Computed values

Compound, Space group, Method, Volume [Å³/atom]
CaZn2Si, R-3m, PET-MAD-S 1.6 (machine-learned potential), 19.8